Computed values

We ran r2SCAN+D4 on a neutral Ca monovacancy in CaAu2 (Imma) (24-atom cell) and found that its D(E) averaged from about 0.4 eV below to about 0.4 eV above E_F is 0.288 states/eV per atom.

We ran r2SCAN on a neutral Ag monovacancy in AgSn4 (C2/m) (30-atom cell) and found that its D(E) averaged from about 0.4 eV below to about 0.4 eV above E_F is 0.425 states/eV per atom.